First-principles data

W4Rh5Cu (Pmmm); r²SCAN; ρλ product along the least favorable axis: 16.1 ×10⁻¹⁶ Ω m²